We ran r2SCAN on the asymmetric 48.2° grain boundary (5 -7 1)/(-1 -1 1) (Σ15) in fcc Rh (remark: a lower structure may exist) and found that its excess volume per unit interface area is 0.31 Å and its shortest Rh-Rh contact is 2.48 Å.
We ran ωB97X-D3(BJ) on gaseous Y(NH2)3⁺ (doublet, cation of: triamidoyttrium) and found that its Hirshfeld charge on Y is 1.15 e, its lowest Hirshfeld charge on a single amido ligand is -0.19 e, its max q_Hirshfeld(NH2 ligand) is 0.03 e, its Hirshfeld spin on Y is -0.02, its algebraically smallest sum of Hirshfeld atomic spin populations over one amido ligand is 0.00 and its max. Hirshfeld spin on one NH2 ligand is 0.53.
We ran rev-vdW-DF2 on crystalline Mo(C6H6)2 (molecular crystal, space group Pa-3, 4 formula units per primitive cell, hypothetical packing copied from the Cr analogue) (remark: this method missed its lab check on differences between like compounds; the crystal wasn't fully relaxed) and found that its Δ_subE_ZPE is -2.0 kJ mol⁻¹.
When wz-AlN:In,Gd with 16.7% In and 16.7% Gd as percentages of all cation sites (fully relaxed, single Al32In8Gd8N48 SQS, single domain) is calculated with PBEsol (remark: the same calculation in r2SCAN+rVV10 missed its lab check), the d33 is 9.5 pm/V, the d31 is -4.3 pm/V, the d15 is -5.9 pm/V and the film piezoelectric modulus d33,f under substrate clamping, along c is 5.94 pm/V.
When an O atom (bonded to 3 In; 2.86 Å from the defect) at an O vacancy holding one H (charge +1; as H on metal; the missing O was bonded to 3 In; nearest metals In at 2.1 Å, In at 2.2 Å, In at 2.4 Å, In at 3.1 Å and In at 3.2 Å) in amorphous In-Ga-Zn-O (In:Ga:Zn = 4:2:3) is calculated with LAK on r²SCAN geometries (remark: such values missed their lab check; a learned potential made the glass), the ¹⁷O quadrupole coupling constant (C_Q) is 5.08 MHz.
We ran r²SCAN+rVV10 on anatase TiO2 with 1 Be for Ti and 1 O vacancy in 12 formula units (lowest arrangement found, stress-free, space group Cm, the ideal anatase cell's axes a ≤ b) (remark: not checked against measurements) and found that its cell parameter a is 3.677 Å, its b-axis length is 3.770 Å, its unit-cell edge length c is 9.728 Å, its V/Z is 33.70 Å^3 and its maximum lattice angle deviation from 90° is 1.3 °.
When Ge at the Zr position in m-ZrO2 (lowest-energy configuration for each charge state) is calculated with HSE06 (remark: the supercell may bias an open shell's anisotropy; not checked against measurements), the sensitivity of the defect formation energy to biaxial tensile strain in the (001) plane, charge state +1, electron chemical potential at the VBM is 188 meV/% and the slope of defect formation energy vs. tensile strain, uniaxial stress along [100], charge +1, Fermi level at the valence band edge is 71 meV/%.
We ran r²SCAN + T-matrix and Boltzmann transport on the oxygen monovacancy (V_O) in wurtzite BeO (P6_3mc, #186) (q = +2, n_def = 1 × 10²⁰ cm⁻³, no scattering by free carriers) (remark: this method missed its lab check on dopants that give free carriers; the defect's scattering is probably a little low; a lower structure may have been missed; this charge state may not be the stable one) and found that its κL (⊥ c, 300 K) is 156 W/m-K and its lattice thermal conductivity along the c axis at room temperature is 161 W/m-K.
When a surface Si atom (bonded to H and 2 Si, and to C of the adsorbate; 1.4 Å below the adsorbate-free surface's top heavy atom) beside reacted benzaldehyde (inserted into a surface Si-Si bond) on Si(100)-(2×1), with one OH and one H on each dimer, and every OH on the same side of the row (coverage 0.85 per nm²) is calculated with r²SCAN on r²SCAN+rVV10 geometries (remark: other products may be lower), the Bader effective charge of silicon in the ground state is 1.29 e and the net Bader charge of the core-ionized silicon atom, core-hole charge included is -0.06 e.
When Sr at the In position in bixbyite In2O3 (S6 site of the In sublattice, net charge -1, 1x10^20 defects per cm^3, ignoring scattering by free electrons and holes) is calculated with HSE06 (partly with r²SCAN force constants) + T-matrix and Boltzmann transport (remark: the same calculation in r2SCAN missed its lab check on dopants that give free carriers; the defect's scattering is probably a little low), the kL (T = 200 K) is 19.4 W/m-K, the kL (T = 400 K) is 8.72 W/m-K and the kL (T = 600 K) is 5.94 W/m-K.
We ran LAK on r²SCAN geometries on an O vacancy holding two H (charge +1; as two H on metals; the missing O was bonded to 1 In and 3 Ga; nearest metals Ga at 2.1 Å, Ga at 2.3 Å, In at 2.3 Å, Ga at 2.9 Å and In at 3.6 Å) in a-In-Ga-O (cation ratio In:Ga = 1:5) (remark: not checked against measurements; a learned potential made the glass; the structure isn't a minimum in HSE06; this form is never the stable one in HSE06) and found that its standard deviation of the full EPR spectrum due to In, Ga and H hyperfine splittings is 23.1 mT, its second-moment width √M2 of the full In, Ga and H ESR hyperfine envelope omitting the nucleus with the largest share of M2 is 8.6 mT and its participation ratio (PR) of the spin density as a fraction of a roughly 180-atom cell is 0.020.
When polar orthorhombic Hf0.5Zr0.5O2 with Ti substituting for 6.25% of the cations ((111)-oriented film, ε = +1% (biaxial), one Hf15Zr15Ti2O64 special quasirandom structure, monodomain, x1 along the long cell axis, x3 along P referenced to fluorite) is calculated with r2SCAN (remark: not checked against measurements), the second-order elastic constant C11 is 258 GPa, the second-order elastic constant C22 is 374 GPa, the second-order elastic constant C33 is 374 GPa, the second-order elastic constant C23 is 112 GPa, the second-order elastic constant C13 is 60 GPa and the second-order elastic constant C12 is 89 GPa.
We ran r²SCAN+rVV10 on tricarbonyl(1,3-cyclohexadiene)ruthenium adsorbed on α-cristobalite SiO2(101) with 2.4 OSiMe3 and 2.4 OH per nm² (undissociated, 0.61 molecules/nm²) (remark: not checked against measurements; distant slab atoms move, so it may depend on the cell's size; one of several forms of this termination) and found that its adsorption energy (negative if bound) is -0.56 eV.
When phosphorus-doped SiGe (F-43m) with a dopant concentration of 3.7×10²⁰ atoms/cm³ (1.56% of the germanium replaced) (ordered alloy, periodic dopants in charge state q = 0, undoped lattice parameters from r2SCAN, w/o SOC) is calculated with LAK on r²SCAN geometries (remark: not checked against measurements), the Fermi level position with respect to the conduction band edge (EF − Ec) is 0.135 eV.
When the reaction N-H* + MoO2(acac)2 → N-MoO2(acac)* + Hacac (MoO2(acac)2 = bis(acetylacetonato)dioxomolybdenum) on AlN(0001) with a mixed 3:1 NH2:NH3 termination, one group on every top Al atom (1.00 nm² supercell) is calculated with ωB97M-V//r²SCAN+rVV10 (remark: not checked against measurements; the polar slab has an unscreened field), the ΔEr for non-interacting reactants going to non-interacting products, with the surface annealed is -0.09 eV.
When the gas-phase insertion Pt(MeCp)(CH3)3 + SiCl2 → Pt(SiCl2CH3)(MeCp)(CH3)2 is calculated with ωB97X-D3(BJ), the r(Pt···C) in the product (cleaved bond) is 3.60 Å, the residual Pt···C Mayer bond order in the product after cleavage of that bond is 0.00, the Pt-Si distance in the product (new bond) is 2.26 Å, the Mayer bond order of the product's new platinum–silicon bond is 0.93, the Si-C distance in the product (new bond) is 1.85 Å and the Mayer bond order of the product's new silicon–carbon bond is 1.19.
When trichloro(cyclopentadienyl)hafnium adsorbed on a full inhibitor layer of (dimethylamino)trimethylsilane (bound by SiMe3(NMe2) → SiC5H14N* + ½ H2; 2.0 per nm²), less one molecule per cell, on W (110), bare (1.48 nm² slab cell, gas phase at 10 Pa) is calculated with transition-state theory on r²SCAN+rVV10 (remark: not checked against measurements; with estimated vibrations), the log10(equilibrium coverage) of the molecularly adsorbed species at 250 °C, as a fraction of sites and with reactions neglected is 0.0.
We ran PBEsol on a single W adatom on a monolayer of W adopting the in-plane lattice of Mo(110) (remark: the same calculation in r2SCAN+rVV10 missed its lab check on metal adatoms; the added element's arrangement is assumed) and found that its adsorption energy referenced to the isolated gas-phase atom (negative if bound) is -7.641 eV.
When the reaction O-H* + Mo(MeCp)(CO)2(NO) → O-Mo(CO)2(NO)* + MeCpH (Mo(MeCp)(CO)2(NO) = dicarbonyl(methylcyclopentadienyl)(nitrosyl)molybdenum) at a full inhibitor layer of (dimethylamino)trimethylsilane (bound by SiMe3(NMe2) + H* → SiC3H9* + C2H7N; 2.7 per nm²) on amorphous Al2O3 with 7.2 OH/nm² (1.11 nm² slab cell, gas phase at 10 Pa) is calculated with transition-state theory on rev-vdW-DF2//r²SCAN+rVV10 (remark: not checked against measurements; from a constrained structure, not a true saddle; one patch of a glass that a learned potential made; the slab has a lower form; with estimated vibrations), the Arrhenius Ea of the reaction from the adsorbed state at 250 °C is 2.47 eV, the log10(k/s⁻¹) from the adsorbed state at 250 °C is -12.1 and the log10 of the reaction probability per surface collision at 250 °C is -25.0.
When an O atom (bonded to 1 In, 1 Ga and 2 Zn; 3.61 Å from the defect) at interstitial H (charge -1; as a hydroxyl; nearest metals Ga at 2.5 Å, Ga at 2.7 Å, In at 2.7 Å, Ga at 3.3 Å and Zn at 3.3 Å) in low-density non-crystalline InGaZnO4 (mass density 5.24 g/cm³) is calculated with r2SCAN (remark: not checked against measurements; a learned potential made the glass; metals trap two of the electrons, and in HSE06 such forms are almost never as stable as charge +1; includes a lasting rearrangement of the glass; without the cell's charged background, about 0.2 eV higher per unit of positive charge; with the core hole its sign may differ), the initial-state ΔBE(O 1s) vs. the O mean in the defect-free film is 0.62 eV and the initial-state O 1s core-level binding energy shift relative to the same atom in the defect-free structure is -0.15 eV.
When a ferroelectric o-phase (Pca21) Hf0.5Zr0.5O2 (001) layer between two grounded Ti-terminated TiN (111) contacts (8 cation planes thick, ordered alloy, rock-salt TiN strained to fit the film, abrupt single-domain model, polarization counted from cubic fluorite, with 1 O added for each outermost cation at its top interface, polarized toward the top interface, at the interface that the polarization points away from) is calculated with r²SCAN+rVV10 (remark: not checked against measurements), the distance between the film's outermost cation plane and the first electrode plane is 2.77 Å, the buckling of the first electrode layer is 0.16 Å, the electrode Bader charge (half nearest the interface) is 6.09 e/nm², the mean QTAIM charge of the outermost O atoms in the film is -1.40 e and the z(outermost O) − z(outermost cations) in the film (z pointing outward) is 1.67 Å.
We ran r2SCAN on thallium-doped SiGe (F-43m) with a dopant concentration of 7.3×10²⁰ atoms/cm³ (3.12% of the silicon replaced) (ordered alloy, periodic dopants in charge state q = 0, undoped lattice parameters from r2SCAN, w/o SOC) (remark: not checked against measurements) and found that its hole Fermi energy (Ev − EF) with the acceptors replaced by host atoms and their holes compensated by jellium is 0.295 eV.
When the reaction [C2H3O2]* + Ru(tmm)(CO)3 → [C2H3O2]Ru(tmm)(CO)2* + CO (Ru(tmm)(CO)3 = tricarbonyl(trimethylenemethane)ruthenium) at a full inhibitor layer of acetic acid (bound by AcOH + OH* → C2H3O2* + H2O; 5.7 per nm²), less one molecule per cell, on wurtzite-structure (B4) CoO(0001) with 5.7 bridging OH per nm², standing in for the native oxide of cobalt (1.40 nm² slab cell, gas phase at 10 Pa) is calculated with transition-state theory on rev-vdW-DF2//r²SCAN+rVV10 (remark: not checked against measurements; an unconfirmed saddle; this method nearly closes the oxide's gap; with estimated vibrations), the log10(k/s⁻¹) from the adsorbed state at 250 °C is -14.4.
We ran rev-vdW-DF2//r²SCAN+rVV10 on the reaction Cu(hfac)* + Cl* → Cu vacancy + CuCl(hfac)(g) at a top Cu atom (originally bonded to 4 Cl) on (001) CuCl2 (1.67 nm² surface cell) (remark: not checked against measurements; a lower magnetic state may exist; its electronic state is in doubt) and found that its ΔE_des of the etch product is 1.27 eV.